First-principles data

Within ωB97M-V/C-PCM//B3LYP-D4 with no outer waters, the aqueous complexation reaction [Ga(C$_3$H$_4$N$_2$)(H$_2$O)$_5$]3+ + C$_3$H$_4$N$_2$ = [Ga(C$_3$H$_4$N$_2$)$_2$(H$_2$O)$_4$]3+ + H$_2$O (ligand, in any protonation state: pyrazole) (remark: the same calculation in ωB97M-V/SMD missed its lab check) is found to have a log K for binding at 25 °C of 5.6.

the aqueous equilibrium [Co(H2O)6]²⁺ + Br⁻ ⇌ [CoBr(H2O)5]⁺ + H2O was studied in r²SCAN-D4/SMD//B3LYP-D4 with no outer waters (remark: the same calculation in ωB97M-V/SMD missed its lab check; the method's mean absolute error on like measurements is 8.8 log units), where its log K for binding at 25 °C equals 5.9.

Within DLPNO-CCSD(T)/CBS//B3LYP-D4 plus ωB97M-V/SMD solvation with no outer waters, [Zn(H$_2$O)$_6$]²⁺ + HPO$_4$²⁻ = [Zn(HPO$_4$)(H$_2$O)$_5$] + H$_2$O (aqueous) (ligand, in any protonation state: phosphate) (remark: the same calculation in ωB97M-V/SMD missed its lab check; the method's mean absolute error on like measurements is 9.5 log units) is found to have a log K for binding at 25 °C of 13.4.

Within ωB97M-V/SMD//B3LYP-D4 with 12 explicit outer waters, the reaction of [Ni(H$_2$O)$_6$]²⁺ with C$_2$H$_4$NO$_2$⁻ in water to give [Ni(C$_2$H$_4$NO$_2$)(H$_2$O)$_4$]⁺ and 2 H$_2$O (ligand, in any protonation state: glycinate) (remark: this method missed its lab check; the method's mean absolute error on like measurements is 1.8 log units) is found to have a log K for binding at 25 °C of 9.5 and a standard-state reaction Gibbs free energy (25 °C) of -54.3 kJ/mol.

the binding of F⁻ to [TiF(H$_2$O)$_5$]²⁺ in aqueous solution to form [TiF$_2$(H$_2$O)$_4$]⁺ and H$_2$O was studied in PBE0-D3(BJ)/SMD//B3LYP-D4 with no outer waters (remark: the same calculation in ωB97M-V/SMD missed its lab check; the method's mean absolute error on like measurements is 8.8 log units), where its log K for binding at 25 °C equals 22.2.

the aqueous equilibrium [Zn(H2O)6]²⁺ + NH2OH ⇌ [Zn(NH2OH)(H2O)5]²⁺ + H2O (ligand, in any protonation state: hydroxylamine) was studied in r²SCAN-D4/SMD//B3LYP-D4 with no outer waters (remark: the same calculation in ωB97M-V/SMD missed its lab check; the method's mean absolute error on like measurements is 8.8 log units; a structure keeps a stray imaginary mode), where its log K for binding at 25 °C equals 1.4.

the aqueous equilibrium [Ru(NH3)4(H2O)2]²⁺ + NH3 ⇌ [Ru(NH3)5(H2O)]²⁺ + H2O was studied in LC-ωPBE-D3(BJ)/SMD//B3LYP-D4 with no outer waters (remark: the same calculation in ωB97M-V/SMD missed its lab check; the method's mean absolute error on like measurements is 8.8 log units), where its log K for binding at 25 °C equals 6.5.

the aqueous complexation reaction [Cu(H$_2$O)$_6$]2+ + C$_2$H$_6$O$_2$ = [Cu(C$_2$H$_6$O$_2$)(H$_2$O)$_5$]2+ + H$_2$O (ligand, in any protonation state: ethylene glycol) was studied in r²SCAN-D4/SMD//B3LYP-D4 with 12 explicit outer waters (remark: the same calculation in ωB97M-V/SMD missed its lab check; the method's mean absolute error on like measurements is 1.9 log units; a species often fell apart among outer waters), where its log K for binding at 25 °C equals -0.8.